DFT results

Calculations on CuAlSiTe4 [I-4] with r2SCAN+rVV10 yield a D_calc of 5.24 g/cm³ and a cohesive energy of 3.51 eV/atom. In experiments on CuAlSiTe4 (tetragonal), the density is 4.86 g/cm³ (calculated from X-ray cell).
Calculations on ReLiF5 [P-1] with r2SCAN meta-GGA yield a D_calc of 5.81 g/cm³, a decomposition energy (negative if stable) of -4 meV/atom and a cohesive energy of 4.52 eV/atom.
With r2SCAN+rVV10, we obtain for PdSe4Cl2 [I4mm] a D_calc of 4.47 g/cm³, a decomposition energy (negative if stable) of 91 meV/atom and a cohesive energy of 2.82 eV/atom.
With r2SCAN meta-GGA, we obtain for Rb2PtSbAs [Pnma] a D_calc of 5.11 g/cm³, a decomposition energy (negative if stable) of 7 meV/atom and a cohesive energy of 3.12 eV/atom.